- CdAs₂O₆(101̄1) (P3̄1m, no. 162): band alignment in G0W0 (on r2SCAN's bands) G0W0 ionization potential 9.88 eV, E_vac − E_CBM (G0W0, most stable face) 4.96 eV
- O'-form P₂O₅: r2SCAN density 2.87 g/cm^3, cohesive energy E_c 5.11 eV per atom; vs observed: density = 2.72 g/cm³ (layer form); P4O10 (phase not stated): cohesive energy = 6734.3 kJ/mol, or 4.9855 eV per atom (298 K)
- Pb5Sn4Te10 (P4/m): r2SCAN net magnetization 0.0 μ_B/atom
- Na₂HgCl₄ (Pbam, no. 55), ion: Na, by: vacancy, directions: 1: r2SCAN+rVV10 (on a learned potential's structures, which DFT didn't relax again where its forces were small, with any size correction from that potential's own relaxations) Na vacancy migration barrier 0.20 eV
- SrCaSiSe₂S₂ (Pnma, no. 62): r2SCAN density 3.15 g/cm^3, E_compound − E_competing phases 20 meV per atom, cohesive energy E_c 4.46 eV per atom
- Mo3Ge4Si2 (Pnma): r2SCAN net magnetization 0.0 μ_B/atom
- La₂Os₂Br(0001) (P6̄m2, no. 187): r2SCAN surface energy 0.4 J/m2
- NpGa₂Si (Cmcm, no. 63): r2SCAN computed electronic band gap 0.0 eV